YInF6 (Fm-3m) by r2SCAN → gap slope with pressure 79.6 meV/GPa, calculated gap slope with log volume -6.87 eV, calculated least direct gap slope with log volume -6.87 eV, hydrostatic bulk modulus 86.3 GPa